DFT results

1. Al3 Pt1 Ti1 W1 (Amm2): HLE17 density of states within about 0.2 eV of the Fermi energy 0.391 states/eV per atom
2. Pt5 Ta1 (Cmmm): PBEsol density of states within about 0.2 eV of the Fermi energy 0.732 states/eV per atom
3. Ba2 Ge1 Hg1 (Fm-3m): r2SCAN density of states within about 0.2 eV of the Fermi energy 0.063 states/eV per atom, isotropic shear modulus μ (Hill approximation) 20.13 GPa, isotropic Young's modulus in the Voigt–Reuss–Hill (VRH) scheme 49.71 GPa, elastic stiffness c11 56.43 GPa, elastic stiffness c12 18.59 GPa, elastic stiffness c44 20.99 GPa
4. Pd1 Ru7 (Im-3m): v2-sregTM density of states within about 0.2 eV of the Fermi energy 1.992 states/eV per atom